## wurtzite AlN (#186), pair made of C replacing N and B replacing Al
PBE0 results
remark: B_Al–C_N(+5) has rearranged away from the named sites; B_Al–C_N(+5) may not be converged; C_N(+4) may not be converged
binding energy (positive if they attract) (B_Al(+1) + C_N(+4) → B_Al–C_N(+5)): 2.95 eV

## orthorhombic O3PbZr, Eu replacing Pb, lattice site 4h, frac. coords 0.19 0.12 0.5, in the growth limit where the defect forms most readily
r²SCAN with HSE06 band edges results
formation energy with Fermi level at valence band top (charge +5): -2.73 eV

## trigonal AgO6SbTe (10-12) surface (#163), outermost layer 2 O, subsurface 2 O and SbTe, from the bulk band edges
HSE06 results
ionization potential: 7.71 eV

## triclinic C20H14O2 (#2), O-site vacancy
r²SCAN+rVV10 with HSE06 band edges results
transition level above valence band (+1/0): 1.19 eV
transition level below conduction band (+1/0): 2.39 eV

## cubic InPt2Zr (111) surface (#225), outermost layer half a layer of In, subsurface Pt
r2SCAN results
work function: 4.53 eV

## cubic C3Sc4 (#220), Zn replacing Sc
r²SCAN with HSE06 band edges results
transition level above valence band (0/-1): 0.00 eV
transition level below conduction band (0/-1): 1.01 eV

## MgF2 (Pbcn), S on F's site, in the growth that favours it most
r²SCAN with HSE06 band edges results
remark: further charges may be stable
formation energy with Fermi level at valence band top (charge +3): -5.31 eV
formation energy with Fermi level at valence band top (charge +2): -2.73 eV
formation energy with Fermi level at valence band top (charge +1): -0.51 eV
formation energy with Fermi level at valence band top (charge 0): 3.13 eV
formation energy with Fermi level at valence band top (charge -1): 8.87 eV

## TiFe6Al6 (Immm), (011) surface, ending in 2 Al over Fe
r2SCAN results
work function: 4.36 eV

## trigonal Mg2SeTe (#156), F replacing Se
r²SCAN+rVV10 with HSE06 band edges results
unpaired electrons (charge +1): 0.00
unpaired electrons (charge 0): 1
unpaired electrons (charge -1): 0.00

## Cu2ZnSi0.917Ge0.083Te4 (#121), randomly substituted solid solution
r²SCAN+rVV10 results
energy of formation: -0.21 eV per atom

## orthorhombic N5Si3Y (#19), native Si interstitial
r²SCAN with HSE06 band edges results
unpaired electrons (charge +4): 0.00
unpaired electrons (charge +2): 0.00
unpaired electrons (charge +1): 1
unpaired electrons (charge 0): 0.00
unpaired electrons (charge -2): 0.00

## ilmenite-type LiNbO3 (#148), native O interstitial
HSE06 results
transition level above valence band (+1/0): 1.51 eV
transition level below conduction band (+1/0): 3.98 eV
transition level above valence band (0/-2): 3.55 eV
transition level below conduction band (0/-2): 1.95 eV